monoclinic vanadium nickel germanide VNi2Ge (#11), (010) surface, 3.8 Å film by r²SCAN -> electronic DOS in a window of about ±0.2 eV centered on the Fermi energy 1.126 states/eV per atom
hexagonal Mg-Ga compound Mg3Ga (#187), (11-20) surface, 6.4 Å film by r²SCAN -> electronic DOS in a window of about ±0.2 eV centered on the Fermi energy 0.372 states/eV per atom
hexagonal triiron silicide (Fe3Si) (#194), (0001) surface, 4.1 Å film by GGA-PBEsol -> electronic DOS in a window of about ±0.2 eV centered on the Fermi energy 1.083 states/eV per atom, spin polarisation near the Fermi level 10.91 %, maximum local spin moment 1.875 Bohr magnetons, orbital magnetic moment of the most magnetic element 0.049 Bohr magnetons
cubic tin cobalt germanide SnCoGe (#216), (110) surface, 6.2 Å film by r2SCAN+rVV10 (remark: doubtful: the k-mesh, or the interpolation on it, may be too coarse) -> electronic DOS in a window of about ±0.2 eV centered on the Fermi energy 0.691 states/eV per atom
tetragonal Ta-Rh compound Ta4Rh (#87), (110) surface, 10.1 Å film by MS1 -> electronic DOS in a window of about ±0.2 eV centered on the Fermi energy 1.232 states/eV per atom
tetragonal Sc-Mo-Al compound ScMo2Al4 (#139), (101) surface, 4.1 Å film by r²SCAN -> electronic DOS in a window of about ±0.2 eV centered on the Fermi energy 0.687 states/eV per atom
rhombohedral germanium monotelluride (GeTe) (#166) by MS1 -> electronic DOS in a window of about ±0.2 eV centered on the Fermi energy 0.055 states/eV per atom
Sc2RuZn2 (I4/mmm), (101) surface, 6.3 Å film by r²SCAN -> electronic DOS in a window of about ±0.2 eV centered on the Fermi energy 0.700 states/eV per atom
tetragonal Ga-Al compound Ga2Al (#123), (001) surface, 6.1 Å film by LDA (VWN) -> electronic DOS in a window of about ±0.2 eV centered on the Fermi energy 0.456 states/eV per atom
CaCoSb2, (101) film, about 8 Å thick (on the ordered crystal's own axes), with Sn for the outermost Sb by GGA-PBEsol -> electronic DOS in a window of about ±0.2 eV centered on the Fermi energy 0.614 states/eV per atom
hexagonal yttrium ruthenium indium germanide Y3RuIn3Ge2 (#189), (10-10) surface, 12.5 Å film by GGA-PBEsol -> electronic DOS in a window of about ±0.2 eV centered on the Fermi energy 0.596 states/eV per atom
Y-Pd-Zn-Al compound Y4PdZn2Al, (10-10) film, about 7 Å thick ({211} on the underlying cubic axes), with Sn for the outermost Al by SG4 -> electronic DOS in a window of about ±0.2 eV centered on the Fermi energy 0.841 states/eV per atom
Y3NiIn3Sn2 (P-62m), (10-10) surface, 13.0 Å film by mBEEF -> electronic DOS in a window of about ±0.2 eV centered on the Fermi energy 0.481 states/eV per atom
rhombohedral Ca-Co-Ni-Ga compound CaCoNi2Ga4 (#166), (11-20) surface, 6.0 Å film by HSE -> electronic DOS in a window of about ±0.2 eV centered on the Fermi energy 0.425 states/eV per atom
Ti2Ni2Ga (P4/mbm), (101) surface, 9.6 Å film by r2SCAN+rVV10 -> electronic DOS in a window of about ±0.2 eV centered on the Fermi energy 0.696 states/eV per atom
orthorhombic Nb-Ir compound Nb8Ir (#69), (001) surface, 13.7 Å film by HSE -> electronic DOS in a window of about ±0.2 eV centered on the Fermi energy 0.739 states/eV per atom